Calculated properties

| formula | system | method | remark | binding energy of the complex for Fermi level at the host's own trapped hole's level (energy cost of separating the pair) [eV] |
|---|---|---|---|---|
| monoclinic hafnium dioxide | Si-S pair (Si_Hf–S_O) | HSE06 | the host may rearrange around S_O–Si_Hf(+8); S_O–Si_Hf(+8) may not be converged; S_O(+8) may not be converged; a level of S_O–Si_Hf may be missing | 2.82 |